Calculated properties

1. ordered Sc₀.₁₂₅Al₀.₈₇₅N [Cm, no. 8], Ni(Al) defect, ordered alloy, Wyckoff position 2a, coordinated by 4 N at an average distance of 1.91 Å: DD-RSH-CAM nearest-neighbour Ni–N distance, charge state -1 2.02 angstrom, nickel displacement from the lattice site in the -1 charge state 0.04 angstrom
2. wurtzite aluminum nitride [P6₃mc, no. 186], Ni(Al) defect: r2SCAN nearest-neighbour Ni–N distance, charge state -1 2.00 angstrom, nickel displacement from the lattice site in the -1 charge state 0.05 angstrom, nearest-neighbour Ni–N distance, charge state -2 2.00 angstrom, nickel displacement from the lattice site in the -2 charge state 0.30 angstrom